Computed values

transition state in the aqueous cleavage of the Ga-O bond of Ga(OH)2(H2O)-OSn(OH)3 (a cluster model of an oxide of In, Ga, Zn or Sn, such as IGZO or ITO) by water, 3 further explicit waters, in pure water, hydrolysis; at this point: Ga-O breaks by B3LYP-D4/C-PCM -> length of the Ga–O bond to the leaving group 2.888 Å, imaginary frequency magnitude 32 cm⁻¹
gaseous Ga(OH)(Me-amd)2, name: bis(N,N'-dimethylacetamidinato)(hydroxo)gallium by ωB97X-D3(BJ) -> Ga–O distance 1.817 Å, shortest Ga–N bond length (central atom to ligand) 1.975 Å, max. central atom-ligand distance d(Ga-N) 2.140 Å, smallest ∠(N–Ga–N) 64 deg, largest N–Ga–N bond angle 155 deg, narrowest N–Ga–O angle 102 deg